At the LDA level, Ti6ZnSn in P4/mmm shows a density of states within about 0.4 eV of the Fermi energy of 1.268 states/eV per atom.